r2SCAN + a Boltzmann size-effect model predicts that gamma-MoNi3 ((010) top surface, in-plane current perpendicular to [100], single crystal, fully diffuse surfaces, setting with a < b) (remark: not checked against measurements; its bulk resistivity comes from a calculation that missed its lab check) has a ρ_film (5 nm, 295 K) of 117 μΩ-cm, a ρ_film (10 nm, 295 K) of 85.9 μΩ-cm and a ρ_film (20 nm, 295 K) of 70.5 μΩ-cm.
r2SCAN + a Boltzmann size-effect model gives orthorhombic elemental gallium (Cmcm, No. 63) (J ⟂ [100] within the (010) surface plane, single crystal, Fuchs-Sondheimer-type diffuse surfaces with p = 0) (remark: the lattice has imaginary phonons at 295 K in one or more functionals) a ρ_film (5 nm, 295 K) of 14.6 μΩ-cm, a ρ_film (10 nm, 295 K) of 11.2 μΩ-cm and a ρ_film (20 nm, 295 K) of 9.36 μΩ-cm.
r2SCAN + a Boltzmann size-effect model gives Heusler Cu2HfAl ((001)-oriented single crystal, current direction [110], completely diffuse boundary scattering at the surfaces) (remark: not checked against measurements; its bulk resistivity comes from a calculation that missed its lab check) a ρ_film (5 nm, 295 K) of 20.9 μΩ-cm, a ρ_film (10 nm, 295 K) of 17.1 μΩ-cm and a ρ_film (20 nm, 295 K) of 15.0 μΩ-cm.
r2SCAN + a Boltzmann size-effect model predicts that A15 Mo3Si (Pm-3n) ((110) top surface, current in that plane and perpendicular to [001], single crystal with fully diffuse surfaces) (remark: not checked against measurements; its bulk resistivity comes from a calculation that missed its lab check) has a ρ_film (5 nm, 295 K) of 20.2 μΩ-cm, a ρ_film (10 nm, 295 K) of 16.7 μΩ-cm and a ρ_film (20 nm, 295 K) of 14.8 μΩ-cm.